| Crystal | System | Method | Remark | Quadrupole coupling C_Q of ¹⁷O [MHz] |
|---|---|---|---|---|
| amorphous InGaZnO4 (cooled at 3 K/ps) | O atom (bonded to 2 In and 1 Ga; 3.78 Å from the defect) at an O vacancy (charge 0; the missing O was bonded to 1 Ga and 3 Zn; nearest metals Ga at 1.6 Å, Zn at 1.8 Å, Zn at 1.8 Å, Zn at 3.1 Å and Ga at 3.4 Å) | LAK on r²SCAN geometries | such values missed their lab check; a learned potential made the glass | 5.21 |